Calculated properties

With HSE06, we obtain for a hafnium–scandium defect pair (Hf_Al–Sc_Al) in wurtzite aluminum nitride (charge q = -1, electron spin 1, symmetry ≈ Cs) a total aluminum spin population of 0.33 electrons, a total hafnium spin population of 0.66 electrons, a total nitrogen spin population of 0.45 electrons and a total scandium spin population of 0.55 electrons. With HSE06, we obtain for Mg_In near the a-HfO2/a-In3GaZn2O8 interface (1.1 Å from interface 2 in a-In3GaZn2O8, coordinated by 6 O) (remark: one site in one model; a metastable level; the glass itself may hold the carrier; involves a charge at which the stack's own anions bond to each other; not converged with the cell's size; this method missed its lab check; includes rebonding) a total mass-weighted displacement, +1/0 of 10.4 amu^½ Å.